r2SCAN predicts that Na<sub>3</sub>Ba<sub>2</sub>CaP<sub>2</sub>Sb (Amm2, #38) has an electron effective mass of 0.41 electron masses. HSE06 gives BeHg<sub>2</sub>MgTe<sub>4</sub> (I-4, #82) a formation energy of -0.50 eV per atom. PBEsol gives Sn<sub>4</sub>As<sub>7</sub>N (R3, #146) a volume of 22.3 Å³ per atom. PBEsol predicts that ScInW2O8 (P-3m1) has an elastic constant C33 of 37.30 GPa, an elastic constant C44 of 12.40 GPa, a Poisson's ratio (Hill average) of 0.297, a longitudinal speed of sound in a polycrystal of 3.440 km/s, a transverse speed of sound in a polycrystal of 1.847 km/s and an elastic Debye temperature of 235.2 K. LDA gives GaAl<sub>3</sub>As<sub>2</sub>BiSb (Cm, #8) a volume of 25.7 Å³ per atom. vdW-DF-cx predicts that Al3GaN2AsP (Cm) (remark: doubtful: it includes the strain energy of another functional's geometry) has an energy of mixing from Al3GaN2As2 and Al3GaN2P2 in the Cmm2 structure of 4.336 meV/atom. r2SCAN gives Ti<sub>4</sub>AlAsN<sub>2</sub> (P-6m2, #187) a formation energy of -1.34 eV per atom. PET-OMat-S (machine-learned potential) gives MgCdSn2Sb4 (I-4) a formation energy of -0.07 eV per atom. PET-OMat-S (machine-learned potential) predicts that ordered In<sub>0.6</sub>Ga<sub>0.2</sub>Al<sub>0.2</sub>Sb (Cm, #8) (pressurized to 4 GPa) has a volume of 31.1 Å³ per atom. PET-OMat-S (machine-learned potential) predicts that Ba<sub>2</sub>Ir<sub>2</sub>AgRhB<sub>4</sub> (C222, #21) has a volume of 18.2 Å³ per atom. PBEsol predicts that In<sub>4</sub>Ga<sub>2</sub>Sb<sub>5</sub>As (P3m1, #156) has a formation energy of -0.09 eV per atom. r2SCAN gives W<sub>3</sub>S<sub>8</sub>O (Cmmm, #65) (remark: without LO-TO splitting) a highest zone-center phonon of 507 cm⁻¹. RPA@r2SCAN predicts that TaRhNi2 (P4/mmm) has a formation energy of -0.43 eV per atom. PBEsol gives KY2NbO6 (R3) a bulk modulus of 114 GPa. PBEsol gives MnZnSn (P4/nmm, #129) (keeping the MnZnGe lattice) a lowest optical phonon at the zone centre (negative if imaginary) of 103.2 cm⁻¹. PET-OMAD-S (machine-learned potential) gives PdAgZn (I4mm) a formation energy of -0.29 eV per atom. BEEF-vdW predicts that HfPtNi<sub>2</sub> (P4/mmm, #123) has a density of states within about 0.2 eV of the Fermi level of 0.311 states/eV per atom and a mean Fermi velocity of 2.441 10⁵ m/s. r2SCAN predicts that NbMnRuIr (F-43m) has a density of states within about 0.2 eV of the Fermi level of 0.178 states/eV per atom, a mean Fermi velocity of 5.105 10⁵ m/s, a spin polarisation near the Fermi level of -2.98 % and a largest spin moment on one atom of 4.046 μB. EAM (force field) gives Ti2AgAl3 (Cmmm) (remark: doubtful: it relaxed to a cell whose proportions differ from the given one's by over 8%) a volume of 17.4 Å³ per atom. r2SCAN predicts that Au<sub>2</sub>HPS<sub>4</sub> (P1, #1) (remark: without LO-TO splitting) has a highest zone-center phonon of 2609 cm⁻¹. PBEsol gives In<sub>4</sub>Al<sub>2</sub>N<sub>5</sub>P (P3m1, #156) a volume of 15.3 Å³ per atom. evGW@r2SCAN predicts that calcium nitride (Ca<sub>3</sub>N<sub>2</sub>) (P-3m1, #164) (ε<sub>biax</sub> = +2.4% in the (10-10) plane) has a calculated smallest direct gap of 3.113 eV. Experimentally, unstrained Ca3N2 (α, anti-bixbyite, Ia-3) has a band gap of 1.55 eV. HSE06 gives BaAgSb (P63/mmc) a calculated smallest direct gap of 1.112 eV. PET-MAD-S 1.6 (machine-learned potential) predicts that W<sub>2</sub>NbSb (P4<sub>2</sub>/mmc, #131) has a volume of 17.1 Å³ per atom.